BaSnO3 (space group P21/m) / DFT (r2SCAN) (remark: doubtful) / hole conductivity effective mass (directional harmonic mean): 3.130 m0
Pb2ZnSnSe2S2 (space group Pm, No. 6) / DFT (PBEsol) / density ρ: 6.876 g/cc / mean nearest-neighbour distance: 2.651 Å / unit-cell edge length a: 7.091 Å / lattice constant b: 4.040 Å / c: 20.76 Å / conventional unit-cell parameter β: 90.10 degrees
C16H10ZnN4O2 (space group P-1, No. 2) / r²SCAN0 / computed E_gap: 4.3 eV
Ti4CN3 (space group Cmmm, No. 65), ε_[010] = +1.6%, uniaxial / GFN1-xTB (tight binding) / strain energy: 2.123 meV atom⁻¹ / tension-positive uniaxial stress: 4.223 GPa
Ba2HfSe4 (space group P21/m, No. 11) / hybrid DFT (HSE06) / computed E_gap: 3.0 eV
NaZrPO5 (space group C2/c, No. 15), +3.6% (001) biaxial strain / DFT (r2SCAN) / E_onset (α = 10 μm⁻¹): 5.145 eV / reflectance R at λ = 589 nm: 8.243 % / index of refraction n for 589 nm light: 1.806 / k (589 nm): 0.000 / index of refraction n for 193 nm light: 1.566
Y2ScTiO6 (space group R-3) / PBEsol+SOC / net magnetization: 0.1 μ_B/atom
PICl6 (space group P-421m, No. 113) / r²SCAN+rVV10 (remark: doubtful: it includes the strain energy of another functional's geometry) / formation energy: -0.7 eV atom⁻¹
Hf2MoCo6Al3 (space group P4/mmm, No. 123), +1.2% (001) biaxial strain / DFT (PBEsol) / unit-cell edge length a: 3.020 Å / c: 17.28 Å / density ρ: 9.350 g/cc / mean nearest-neighbour distance: 2.560 Å / shortest bond length from Mo to its first coordination sphere: 2.567 Å / longest Mo bond length in the first coordination shell: 3.020 Å
β′-TiCu4, +3% (001) biaxial strain / DFT (r2SCAN) / (001) out-of-plane strain: -4.818 %
SiSeO (space group P31) / DD-r²SCANH / computed E_gap: 4.5 eV
Ta4Co3Ir3Al6 (space group C2, No. 5) / DFT (r2SCAN) / formation energy: -0.4 eV atom⁻¹
MoTlO4 (space group Cmmm, No. 65) / PBEsol+SOC / density of states N(E) averaged over approximately E_F ± 0.2 eV: 0.165 states/eV per atom / largest local spin magnetic moment μ_spin: 0.769 μB / max. abs. orbital moment on a single atom: 0.030 μB
Ni7Ag4 (space group C2/m) / DFT (PBEsol) / formation energy: 0.2 eV atom⁻¹
TiZnCd2In3 (space group C2/m, No. 12) / DFT (PBEsol) (remark: without LO-TO splitting) / highest phonon wavenumber at q = 0 (without LO–TO splitting): 223 1/cm
Ba3SSe2 (space group P-3m1, No. 164) / TASK / hole conductivity effective mass (directional harmonic mean): 0.634 m0
MgCd3S2Se2 (space group R3m, No. 160) / PBEsol+D3(BJ) / C13: 45.24 GPa / C33: 89.20 GPa / C44: 12.35 GPa / Poisson's ratio (Hill): 0.387 / longitudinal sound velocity v_l (polycrystalline): 4.088 km s⁻¹ / isotropic aggregate V_S: 1.755 km s⁻¹
Tl2MnSiS4 (space group I-42m, No. 121) / WC / net magnetization: 0.0 μ_B/atom
bromine (space group I4/mmm, No. 139) / HSE06+D3(BJ) (remark: doubtful: it includes the strain energy of another functional's geometry) / energy relative to the Cmce phase: 320.5 meV atom⁻¹
GdCuO2 (space group R-3m, No. 166) / hybrid DFT (HSE06) / net magnetization: 1.8 μ_B/atom
RbMgAs (space group P4/nmm) / DFT (r2SCAN) / C13: 14.71 GPa / C33: 35.38 GPa / C44: 11.40 GPa / Poisson's ratio (Hill): 0.229 / longitudinal sound velocity v_l (polycrystalline): 3.749 km s⁻¹ / isotropic aggregate V_S: 2.224 km s⁻¹
Sc4ZrTaCo6 (space group I4/mmm) / DFT (r2SCAN) / unit-cell edge length a: 4.441 Å / c: 18.94 Å / density ρ: 7.163 g/cc / mean nearest-neighbour distance: 2.683 Å
Eu2Rh2Al8SiGe3 (space group I4mm, No. 107), pressurized to 8 GPa / DFT (PBEsol) / volume per atom: 17 A^3/atom
SrCu3Ge4O12 (space group Im-3, No. 204), -1% (001) biaxial strain / hybrid DFT (HSE06) / computed E_gap: 3.8 eV
Cd2Sn2SiO8 (space group C2/m), at 10 GPa / DFT (r2SCAN) (remark: doubtful: the cells may differ in a second way, such as a distortion that only some of them made, so their differences needn't come from the stated change) / hole conductivity effective mass (directional harmonic mean): 2.471 m0
RbFeGaF6 (space group P312, No. 149), applied [0001]–[1-100] shear of +1.2% / mTASK / net magnetization: 0.4 μ_B/atom
PbSi7C3Ge5 (space group R3m), at 4 GPa / DFT (PBEsol) / volume per atom: 17 A^3/atom
Cd4HgS3Te2 (space group Cm, No. 8) / MACE-MPA-0 (machine-learned potential) (remark: without LO-TO splitting) / highest phonon wavenumber at q = 0 (without LO–TO splitting): 252 1/cm
BaPbSn2O6 (space group Pmm2, No. 25), -3% (010) biaxial strain / TPSS / hole conductivity effective mass (directional harmonic mean): 1.320 m0
Mo2Zn2C (space group P63/mmc, No. 194) / DFT (PBEsol) / density of states N(E) averaged over approximately E_F ± 0.2 eV: 0.767 states/eV per atom
ScCu7O12 (space group Im-3, No. 204) / DFT (PBEsol) / volume per atom: 9 A^3/atom
C4H5N3O5 (space group P-1, No. 2), -3.6% (001) biaxial strain / HSE06+D3(BJ) / computed E_gap: 3.9 eV